First-principles data

| Formula | Symmetry | Theory | Remark | Result |
|---|---|---|---|---|
| AgLiTe | P-6m2, No. 187 | PET-OMAD-S (machine-learned potential) | - | c11 -56.58 GPa; c12 214.2 GPa; c13 4.36 GPa; c33 36.38 GPa; c44 -5.08 GPa |
| Mo2LaB2N | I4/mmm, No. 139 | PET-OMAD-S (machine-learned potential) | doubtful: the cell is unstable against strain in DFT | c11 236.9 GPa; c12 249.4 GPa; c13 57.05 GPa; c33 457.8 GPa; c44 67.81 GPa |
| BaZrRhAl | F-43m | PET-OMat-S (machine-learned potential) | doubtful: the cell is unstable against strain in DFT | c11 88.43 GPa; c12 61.79 GPa; c44 -31.63 GPa |
| GaIn2B6 | R-3m, No. 166 | PET-OMat-S (machine-learned potential) | - | c11 331.3 GPa; c12 126.1 GPa; c13 58.25 GPa; c33 127.7 GPa; c44 -22.78 GPa |